[HSE06 + spin-orbit coupling] orthorhombic rubidium copper tantalum telluride (RbCu₂TaTe₄) (space group Ama2), electrons: Seebeck coefficient at 600 K (doping 1e+18 per cm³) = -718 μV/K, Seebeck coefficient at 600 K (doping 1e+19 per cm³) = -520 μV/K, Seebeck coefficient at 600 K (doping 1e+20 per cm³) = -325 μV/K, Seebeck coefficient at 600 K (doping 1e+21 per cm³) = -138 μV/K
[r2SCAN] hexagonal La₃WO₉B (space group P6₃) (remark: signs depend on the cell's orientation): ions' part of the Pockels coefficient (r33) = 2.88 pm/V, ions' part of the Pockels coefficient (r13) = -0.26 pm/V, ions' part of the Pockels coefficient (r51) = -0.13 pm/V, ions' part of the Pockels coefficient (r41) = 0.14 pm/V
[r2SCAN + spin-orbit coupling] Zn2SnSiN4 (space group I-4), electrons: Seebeck coefficient at 300 K (doping 1e+18 per cm³) = -296 μV/K, Seebeck coefficient at 300 K (doping 1e+19 per cm³) = -123 μV/K, Seebeck coefficient at 300 K (doping 1e+20 per cm³) = -33 μV/K
[r2SCAN] orthorhombic TmLiSiO₄ (space group Pnma): rms displacement along one axis at 0 K (Li) = 0.101 Å, rms displacement along one axis at 0 K (Tm) = 0.030 Å, rms displacement along one axis at 0 K (Si) = 0.041 Å, rms displacement along one axis at 0 K (O) = 0.057 Å
[r2SCAN] tetragonal Al₃CuAs₂Se₂ (space group P4̄m2), T = 600 K: lattice thermal conductivity = 4.5 W/(m K), isotopically pure lattice thermal conductivity = 4.5 W/(m K), lattice thermal conductivity in 100 nm grains = 2.7 W/(m K), lattice thermal diffusivity = 2.5 mm²/s, isochoric heat capacity = 1.81 MJ/(m³ K), heat capacity weighted anharmonic linewidth percent of frequency = 2.8
[HSE06 + spin-orbit coupling] rhombohedral Be₂BO₃F (space group R3̄c), holes: Seebeck coefficient at 900 K (doping 1e+18 per cm³) = 823 μV/K, Seebeck coefficient at 900 K (doping 1e+19 per cm³) = 625 μV/K, Seebeck coefficient at 900 K (doping 1e+20 per cm³) = 428 μV/K, Seebeck coefficient at 900 K (doping 1e+21 per cm³) = 238 μV/K
[r2SCAN+rVV10] La3ZrSb5 (space group P63/mcm): mean on site force constant (La) = 91 N/m, mean on site force constant (Zr) = 141 N/m, mean on site force constant (Sb) = 92 N/m
[r2SCAN + spin-orbit coupling] orthorhombic Cd₂OS (space group Cmc2₁), electrons (remark: The undoped crystal's own electrons and holes change the coefficient by 10 μV/K or more up to 10¹⁸ per cm³ at 600 K and up to 10¹⁹ at 900 K, and the second set's often at heavier doping and lower temperature too. Those values hang on the gap, and on giving electrons and holes the same relaxation time. r2SCAN usually makes a gap too narrow. HSE06 gives these bands a gap of 1.06 eV): Seebeck coefficient at 300 K (doping 1e+18 per cm³) = -229 μV/K, Seebeck coefficient at 300 K (doping 1e+19 per cm³) = -81 μV/K, Seebeck coefficient at 300 K (doping 1e+20 per cm³) = -24 μV/K
[HSE06 + spin-orbit coupling] Ca5SnTe6 (space group C2/m), electrons: Seebeck coefficient at 900 K (doping 1e+18 per cm³) = -624 μV/K, Seebeck coefficient at 900 K (doping 1e+19 per cm³) = -427 μV/K, Seebeck coefficient at 900 K (doping 1e+20 per cm³) = -234 μV/K, Seebeck coefficient at 900 K (doping 1e+21 per cm³) = -75 μV/K
[r2SCAN] orthorhombic Cs₃PO₄ (space group Pnma): static permittivity = 8.5
[r2SCAN] monoclinic ZnNa₂B₆O₁₁ (space group C2/c): static permittivity = 6.7
[r2SCAN] rhombohedral cobalt aluminum chromium sulfide (CoAl₂Cr₃S₈) (space group R3m): mean phonon frequency (Co) = 165 cm-1, mean phonon frequency (Al) = 296 cm-1, mean phonon frequency (Cr) = 237 cm-1, mean phonon frequency (S) = 277 cm-1